DFT results

Task: estimate the DFT (PBEsol) result for Mn substitution for Al at the coincidence-lattice interface between RuAl(110) and O-terminated α-quartz SiO2(0001) (solute coverage 1 atom per 1.26 nm², 10:6 coincidence cell, 0° rotation, SiO2 strained 1.1% and -1%) (remark: the same calculation in r2SCAN missed its lab check; an idealized interface, with no sites tried inside the SiO2; the partner has distorted; the interface was relaxed in a higher electronic state; the conductor would break within itself first; the fracture surfaces are metastable; the bare oxygen-rich face may have a lower form).
Answer: change in ideal work of separation per segregant atom, Rice-Wang thermodynamic model, segregant on the RuAl fracture surface (negative if embrittling) -0.33 eV

Q: What does rev-vdW-DF2//r2SCAN+rVV10 give for the etch step (*Ge)GeCl3 + Br(g) → *Ge• + GeBrCl3(g) (Br• breaking the last Ge-Ge back bond; once the site has reacted with 2 Cl2) on mono-Cl-terminated Ge(100)-(2×1) (one Cl bonded to each dimer atom) (surface area of 1.28 nm² per cell) (remark: not checked against measurements; includes the strain of a crowded layer)?
A: The energy change on desorption of the gaseous product is 0.32 eV.

Q: What does RPBE on rescaled rev-vdW-DF2 geometries give for a layer of atomic O on the Si-terminated C49-TiSi2(021) surface (axes a < c < b, 4.9 O atoms/nm²) (remark: the same calculation in rev-vdW-DF2 missed its lab check on pure metals; the real surface would probably be partly covered by its own adatoms)?
A: The average O adsorption energy referenced to gaseous H2O less H2, negative if exothermic is -0.94 eV.

Task: estimate the PBEsol on r2SCAN geometries result for Ta migration by the vacancy mechanism in HfB2 (P6/mmm) (on Hf's site, paired with a vacancy of Hf, rich limits set by the pure elements or spontaneous vacancies, ignoring other compounds) (remark: the same calculation in r2SCAN missed its lab check; may not be converged with the cell's size; diffusion in real samples may be far faster).
Answer: Q with thermal equilibrium vacancies (Hf-rich limit) 12.22 eV and Q with thermal equilibrium vacancies (B-rich limit) 8.98 eV

Task: estimate the PBEsol on HSE06 geometries result for S on O's site next to W on Hf's site in monoclinic HfO2 (P21/c) (charge -1, spin 3/2, on the O site with 3 Hf at a mean 2.08 Å, about C1 symmetry).
Answer: spin population summed over all Hf atoms 0.24 electrons, spin population summed over all O atoms 0.68 electrons, spin population summed over all S atoms 0.10 electrons and spin population summed over all W atoms 1.99 electrons

Task: estimate the r2SCAN-D4/SMD//B3LYP-D4 result for HF2⁻ attack on a SiF3-Ge(SiH3)3 cluster representing SiGe with Si–Ge bond rupture in aqueous medium (associative pathway, 3 additional explicit waters, etchant concentration 1 mol/L) (remark: this method missed its lab check).
Answer: relative free energy ΔG of the adduct IM1 at 25 °C (separated reactants taken as zero) -19.2 kJ/mol, G_rel of the second TS (H transfer and Si–F bond formation, 25 °C, zero at the isolated reactants) -5.5 kJ/mol, relative Gibbs energy of the adduct INT2 (25 °C, separated reactants as zero) -29.4 kJ/mol, ΔG(TS3, Si–Ge cleavage) vs. separated reactants at 25 °C -15.7 kJ/mol, Gibbs free energy of intermediate 3 (bond cleaved, new group on the central atom) relative to the separated reactants at 25 °C -37.4 kJ/mol and ΔG(isolated reactants → H-transfer TS4) at 25 °C -39.9 kJ/mol

Task: estimate the DFT (r2SCAN) result for K migration by the vacancy mechanism in ScAl (Pm-3m) (on Sc's site, paired with a vacancy of Sc).
Answer: potassium Bader net charge in the minimum-energy state 0.54 e, K magnetic moment in the lowest-energy configuration 0 μB, relaxation volume in the lowest-energy state 4.4 Å³, d_min(K-Al) in the lowest-energy configuration 3.07 Å and d_min(K-Sc) in the lowest-energy configuration 3.27 Å

Task: estimate the rev-vdW-DF2 on r2SCAN+rVV10 geometries result for one NO molecule in regular-density glassy SiO2 (structure created by bond switching) (most stable location in one simulation box, center-to-nearest-atom distance in undisturbed glass: 2.8 Å, shortest contact: N···O 2.82 Å) (remark: not checked against measurements; the glass is a bond-switching model; the search can miss sites where the gas takes an electron or reacts).
Answer: solution energy (relative to the free gas, negative if bound) -0.26 eV